Calculated properties

DFT (r2SCAN) run on tetragonal LaCoGa5 (P4/mmm) finished: minimum cobalt–gallium bond distance d_min = 2.49 Å, minimum lanthanum–gallium bond distance d_min = 3.04 Å
DFT (r2SCAN) run on hexagonal ScZn3P3 (P63/mmc) finished: minimum zinc–phosphorus bond distance d_min = 2.26 Å, minimum scandium–phosphorus bond distance d_min = 2.73 Å
DFT (r2SCAN) run on tetragonal Pt9Zn2In (P4/mmm) finished: closest Pt–Pt contact distance = 2.75 Å, minimum platinum–zinc bond distance d_min = 2.75 Å, minimum platinum–indium bond distance d_min = 2.78 Å
DFT (r2SCAN) run on GaTa2V2Se8 (Imm2) finished: minimum gallium–selenium bond distance d_min = 2.42 Å, minimum tantalum–selenium bond distance d_min = 2.44 Å, minimum vanadium–selenium bond distance d_min = 2.54 Å
r²SCAN+rVV10 run on rhombohedral CsK2Cu3As2 (R-3m) finished: minimum copper–arsenic bond distance d_min = 2.33 Å, minimum potassium–arsenic bond distance d_min = 3.35 Å, minimum cesium–potassium bond distance d_min = 3.72 Å
r²SCAN+U run on orthorhombic Ti3O4 (Fmm2) finished: minimum titanium–oxygen bond distance d_min = 2.06 Å
DFT (r2SCAN) run on tetragonal Cr2FePt9 (P4/mmm) finished: minimum chromium–platinum bond distance d_min = 2.73 Å, minimum iron–platinum bond distance d_min = 2.74 Å, closest Pt–Pt contact distance = 2.74 Å
DFT (r2SCAN) run on cubic CuZr2Se4 (Fd-3m) finished: minimum copper–selenium bond distance d_min = 2.38 Å, minimum zirconium–selenium bond distance d_min = 2.71 Å